{"formula": "a-In–Ga–Zn–O with cation ratio In:Ga:Zn = 2:1:2", "case": "O atom (bonded to 1 In and 2 Zn; 3.26 Å from the defect) at an O vacancy holding two H (charge +2; as one H on metal and a hydroxyl; the missing O was bonded to 1 In, 1 Ga and 2 Zn; nearest metals Zn at 1.8 Å, Zn at 2.0 Å, Ga at 2.2 Å, In at 2.9 Å and Zn at 3.3 Å)", "xc": "HSE06 on r2SCAN geometries", "remark": "such values missed their lab check; a learned potential made the glass", "quadrupole coupling C_Q of ¹⁷O [MHz]": 4.34}
{"formula": "a-In–Ga–Zn–O with cation ratio In:Ga:Zn = 3:1:1", "case": "O atom (bonded to 3 In at 2.05 to 2.09 Å), pristine, quenched model 2", "xc": "r2SCAN with semicore states", "remark": "such values missed their lab check; a learned potential made the glass", "quadrupole coupling C_Q of ¹⁷O [MHz]": 3.58}
{"formula": "amorphous In-Zn oxide (In:Zn = 1:1)", "case": "O atom (bonded to 2 In and 2 Zn; 3.57 Å from the defect) at interstitial H (charge -1; as a hydroxyl; nearest metals Zn at 2.5 Å, Zn at 2.5 Å, Zn at 2.6 Å, In at 2.6 Å and In at 2.6 Å)", "xc": "HSE06 on r2SCAN geometries", "remark": "such values missed their lab check; a learned potential made the glass; metals trap two of the electrons, and in HSE06 such forms are almost never as stable as charge +1", "quadrupole coupling C_Q of ¹⁷O [MHz]": 3.32}
{"formula": "amorphous ternary oxide containing indium and zinc in a mole ratio of 1 to 3", "case": "O atom (bonded to 2 In and 2 Zn; 2.88 Å from the defect) at an O vacancy holding one H (charge +1; as H on metal; the missing O was bonded to 1 In and 3 Zn; nearest metals Zn at 1.9 Å, Zn at 1.9 Å, Zn at 2.5 Å, In at 2.7 Å and In at 3.3 Å)", "xc": "LAK on r2SCAN geometries", "remark": "such values missed their lab check; a learned potential made the glass; the structure isn't a minimum in HSE06", "quadrupole coupling C_Q of ¹⁷O [MHz]": 1.71}
{"formula": "a-In–Ga–Zn–O with cation ratio In:Ga:Zn = 1:3:2", "case": "O atom (bonded to 1 In and 2 Ga; 2.67 Å from the defect) at interstitial H (charge +1; as a hydroxyl; nearest metals Ga at 2.5 Å, Ga at 2.6 Å, In at 2.9 Å, In at 3.3 Å and Zn at 3.5 Å)", "xc": "LAK on r2SCAN geometries", "remark": "such values missed their lab check; a learned potential made the glass", "quadrupole coupling C_Q of ¹⁷O [MHz]": 3.75}
{"formula": "amorphous ternary oxide containing gallium and zinc in a mole ratio of 2 to 1", "case": "O atom (neighbours Ga at 1.86 Å (which has 4 O), Ga at 1.93 Å (5 O), Ga at 1.99 Å (4 O); 2.18 Å from the defect) at an O vacancy holding one H (charge -1; as H on metal; the missing O was bonded to 3 Ga; nearest metals Ga at 1.9 Å, Ga at 1.9 Å, Ga at 2.3 Å, Zn at 3.2 Å and Ga at 3.3 Å)", "xc": "DFT-r2SCAN", "remark": "such values missed their lab check; a learned potential made the glass; metals trap two of the electrons, and in HSE06 such forms are almost never as stable as charge +1", "quadrupole coupling C_Q of ¹⁷O [MHz]": 6.01, "field-gradient asymmetry η": 0.42}
{"formula": "a-In–Ga–Zn–O with cation ratio In:Ga:Zn = 2:3:1", "case": "O atom (bonded to 2 Ga and 2 Zn; 2.64 Å from the defect) at an O vacancy holding one H (charge -1; as H on metal; the missing O was bonded to 1 In and 2 Ga; nearest metals Ga at 2.0 Å, In at 2.1 Å, Ga at 2.2 Å, Ga at 2.6 Å and Ga at 3.4 Å)", "xc": "DFT-r2SCAN", "remark": "such values missed their lab check; a learned potential made the glass; it may ionize in a larger cell; metals trap two of the electrons, and in HSE06 such forms are almost never as stable as charge +1", "quadrupole coupling C_Q of ¹⁷O [MHz]": -1.99, "field-gradient asymmetry η": 0.35}
{"formula": "amorphous ternary oxide containing indium and gallium in a mole ratio of 1 to 5", "case": "O atom (bonded to 3 Ga; 3.64 Å from the defect) at interstitial H (charge +1; as a hydroxyl; nearest metals Ga at 2.4 Å, Ga at 2.5 Å, In at 2.7 Å, Ga at 2.8 Å and Ga at 3.0 Å)", "xc": "LAK on r2SCAN geometries", "remark": "such values missed their lab check; a learned potential made the glass", "quadrupole coupling C_Q of ¹⁷O [MHz]": 3.66}
{"formula": "a-In–Ga–Zn–O with cation ratio In:Ga:Zn = 3:1:2", "case": "O atom (bonded to 3 In at 2.07 to 2.14 Å), pristine, quenched model 4", "xc": "LAK on r2SCAN geometries", "remark": "such values missed their lab check; a learned potential made the glass", "quadrupole coupling C_Q of ¹⁷O [MHz]": 2.44}
{"formula": "amorphous InGaZnO4 (cooled at 270 K/ps)", "case": "O atom (neighbours Ga at 1.87 Å (which has 4 O), Ga at 1.89 Å (4 O), Ga at 2.04 Å (4 O); 2.21 Å from the defect) at an O vacancy holding two H (charge 0; as two H on metals; the missing O was bonded to 2 In and 2 Ga; nearest metals Ga at 1.8 Å, In at 2.1 Å, Ga at 2.4 Å, In at 2.5 Å and In at 3.6 Å)", "xc": "LAK on r2SCAN geometries", "remark": "such values missed their lab check; a learned potential made the glass", "quadrupole coupling C_Q of ¹⁷O [MHz]": 5.33, "field-gradient asymmetry η": 0.44}
{"formula": "a-In–Ga–Zn–O with cation ratio In:Ga:Zn = 4:2:3", "case": "O atom (neighbours Ga at 1.84 Å (which has 3 O), Zn at 1.90 Å (4 O), In at 2.14 Å (5 O); 2.23 Å from the defect) at an O vacancy holding two H (charge 0; as two H on metals; the missing O was bonded to 2 In and 2 Ga; nearest metals Ga at 1.7 Å, Ga at 2.2 Å, In at 2.4 Å, In at 2.4 Å and Zn at 3.6 Å)", "xc": "LAK on r2SCAN geometries", "remark": "such values missed their lab check; a learned potential made the glass", "quadrupole coupling C_Q of ¹⁷O [MHz]": 5.17, "field-gradient asymmetry η": 0.13}
{"formula": "amorphous In-Ga-Zn oxide (In:Ga:Zn = 10:1:1)", "case": "O atom (bonded to 4 In; 3.06 Å from the defect) at interstitial H (charge +1; as a hydroxyl; nearest metals In at 2.5 Å, In at 2.6 Å, In at 2.6 Å, In at 2.9 Å and In at 3.1 Å)", "xc": "HSE06 on r2SCAN geometries", "remark": "such values missed their lab check; a learned potential made the glass", "quadrupole coupling C_Q of ¹⁷O [MHz]": 1.50}
{"formula": "a-In–Ga–Zn–O with cation ratio In:Ga:Zn = 2:2:1", "case": "O atom (bonded to 3 In at 2.07 to 2.11 Å), pristine, quenched model 6", "xc": "LAK on r2SCAN geometries", "remark": "such values missed their lab check; a learned potential made the glass", "quadrupole coupling C_Q of ¹⁷O [MHz]": 4.69}
{"formula": "amorphous In-Ga oxide (In:Ga = 3:1)", "case": "O atom (bonded to 1 In and 2 Ga; 3.84 Å from the defect) at interstitial H (charge -1; as a hydroxyl; nearest metals Ga at 2.4 Å, Ga at 2.5 Å, In at 2.7 Å, Ga at 2.8 Å and In at 3.0 Å)", "xc": "HSE06 on r2SCAN geometries", "remark": "such values missed their lab check; a learned potential made the glass; it may ionize in a larger cell; metals trap two of the electrons, and in HSE06 such forms are almost never as stable as charge +1; includes a lasting rearrangement of the glass", "quadrupole coupling C_Q of ¹⁷O [MHz]": 6.20}
{"formula": "amorphous ternary oxide containing gallium and zinc in a mole ratio of 1 to 1", "case": "O atom (bonded to 1 Ga and 3 Zn at 1.87 to 2.12 Å), pristine, quenched model 1", "xc": "HSE06 on r2SCAN geometries", "remark": "such values missed their lab check; a learned potential made the glass", "quadrupole coupling C_Q of ¹⁷O [MHz]": 2.38}
{"formula": "a-In–Ga–Zn–O with cation ratio In:Ga:Zn = 1:1:2", "case": "O atom (bonded to 1 Ga and 2 Zn; 3.14 Å from the defect) at an O vacancy holding one H (charge +1; as H on metal; the missing O was bonded to 2 Ga and 1 Zn; nearest metals Ga at 1.8 Å, Ga at 2.1 Å, Ga at 3.2 Å, Zn at 3.4 Å and Zn at 3.4 Å)", "xc": "HSE06 on r2SCAN geometries", "remark": "such values missed their lab check; a learned potential made the glass; includes a lasting rearrangement of the glass", "quadrupole coupling C_Q of ¹⁷O [MHz]": 6.09}